Compound  Space group  System  Functional  Remark  Result  expt.
GaAl2As3  I-4m2  at a pressure of 2 GPa  PBEsol  -  calculated Eg 1.31 eV  -
TiSi2C3  P3m1  -  r2SCAN0  -  calculated minimum direct band gap 2.910 eV  -
AgZr2Al  P4/mmm  -  BEEF-vdW  -  bulk modulus B0 102 GPa  -
Cu2CdSnSe4  I-42m  on the lattice of Cu2ZnSnSe4  r2SCAN  doubtful: the gap is so narrow that the bands may be crossed or inverted  calculated minimum direct band gap 0.073 eV  unstrained Cu2CdSnSe4 (tetragonal, I-42m): band gap 0.96 eV
SrNiF6  R-3  -  GW (G₀W₀@PBE)  -  calculated minimum direct band gap 4.723 eV  -
Pb3MoO6  R-3  -  LDA  -  hole eff. mass (directional harmonic avg.) 0.543 m_e  -
MgVRh2  P4/mmm  -  PET-OMat-S (machine-learned potential)  -  Voigt–Reuss–Hill shear modulus 61.70 GPa; modulus of elasticity (Hill average) 160.4 GPa; C11 225.1 GPa; C12 79.34 GPa; C13 110.6 GPa; C33 159.5 GPa  -
EuRuIrGe2  F222  -  AM05+U  -  magnetic moment 1.41 Bohr magnetons per atom  -
Ti4Co7Ni  P2/m  -  TM  -  calculated Eg 0.00 eV  -
BaPd2Zn  R-3m  -  PBEsol  -  V/N 22.6 Å³ per atom  -
CdHgS2  Pmn21  -  PBEsol  without LO-TO splitting  highest Γ-point phonon frequency 285 1/cm  -
K3BAsP  Cc  -  MACE-MPA-0 (machine-learned potential)  -  aggregate shear-wave velocity VS 1.958 km/s; θD^el 209.6 K  -
monoclinic gallium sesquisulfide  -  at a pressure of 4 GPa  MN12-SX  -  calculated minimum direct band gap 3.247 eV  Ga2S3 (α, monoclinic, Cc) at ambient pressure: optical gap 3.44 eV
C2HgN2S2  C2/m  at a pressure of 1.5 GPa  HSE06+D3  -  longest Hg–X distance (X = first-shell neighbor) 2.682 Å; volume strain εV -9.647 %  -
Ba2Sr2Li3AgAs4  Imm2  -  RS-DDH+SOC  -  calculated Eg 1.26 eV  -
AgPt2Ga  I4/mmm  on the lattice of MgPt2Ga  WC  -  density of states within about 0.2 eV of the Fermi energy 0.256 states/eV per atom; mean Fermi velocity ⟨vF⟩ 9.763 10⁵ m/s; orientationally averaged unscreened plasma frequency 6.958 eV; intraband plasma energy for polarisation parallel to the basal plane 6.160 eV; Drude plasma energy ħω_p along the c axis 8.328 eV; ⟨ρλ⟩ (orientational average) 10.82 10⁻¹⁶ Ω m²  -
CoBi2O6  P-31m  +2.4% [0001] uniaxial strain, lateral dimensions fixed  PBEsol  doubtful: two programs disagree under PBEsol  density of states within about 0.2 eV of the Fermi energy 0.464 states/eV per atom; spin polarisation of the electronic states near the Fermi level -66.05 %; max. atomic spin moment ms 2.439 μ_B; uniaxial tensile stress (negative in compression) 1.418 GPa  -
Pt2AsP3  P2_1  -  r2SCAN  -  heat of formation -0.73 eV/atom  -
SnPt2S6  C2/m  -  r2SCAN  -  hole eff. mass (directional harmonic avg.) 1.203 m_e  -
Cd3Hg2SeTe4  R3m  (10-10) biaxial strain, ε = -0.8%  HISS  -  calculated Eg 0.96 eV  -
InAl4PAs4  R3m  -  GW (G₀W₀@r2SCAN)  -  calculated Eg 1.33 eV  -
PtN2O2  R-3m  -  r2SCAN+D3(BJ)  -  electron effective mass m* 2.97 m_e  -
SrCa2Ga4  Immm  -  HSE06  -  V/N 26.6 Å³ per atom  -
Cu2GaAlTe2Se2  C2  -  MACE-MPA-0 (machine-learned potential)  -  Voigt–Reuss–Hill shear modulus 22.73 GPa; modulus of elasticity (Hill average) 59.39 GPa; Poisson's ratio (Voigt–Reuss–Hill average) 0.306; isotropic aggregate VP 3.949 km/s; aggregate shear-wave velocity VS 2.087 km/s; θD^el 236.5 K  -